Calculated properties

Q: What does r2SCAN meta-GGA give for La2BiO2 (I4/mmm)?
A: The formation energy is -2.98 eV per atom.

Q: What does PBEsol+D3 give for ZnSiN2 (R3m)?
A: The volume is 10.3 Å³ per atom.